Computed values

rev-vdW-DF2 run on otherwise hydrogen-terminated Si(110) surface, band of the bend of SiH bonded to three Si (mixed with the bend of SiH bonded to Ge and two Si; 4 modes per cell) at the reacting site after the step Cl* + H* → HCl(g) (at two bonded surface atoms (Si-Cl and Ge-H)), 1.3 nm² supercell (remark: the product may have lower forms) finished: intensity-weighted average harmonic wavenumber = 602 cm⁻¹
HSE06 at r2SCAN's lattice run on α-quartz silica, As–C defect pair (AsSi–CSi), charge +1, C1 symmetry, local vibrational mode: the 2nd highest of 2 (remark: its lab check passed, but had no case like this) finished: harmonic vibrational frequency = 1533 cm⁻¹